At the r2SCAN+D3(BJ) level, trigonal VTi₃S₃Se₅ [#156] (same cell size and shape as Mo₃VS₃Se₅) shows a computed energy gap of 0.00 eV.
According to PBEsol+DMFT, V4Pd4AgAu3 [C2] (-1% biaxial strain in the (001) plane) has a computed energy gap of 0.00 eV.
According to HSE06, rhombohedral CdAg₂AuSc₄ [#166] (under uniaxial strain of +2% in the [0001] direction) has an electronic density of states near the Fermi level (within about 0.2 eV) of 0.546 states/eV per atom.
At the rev-vdW-DF2 level, trigonal Pt₄NbS₄Se₆ [#156] shows an electronic density of states near the Fermi level (within about 0.4 eV) of 0.302 states/eV per atom.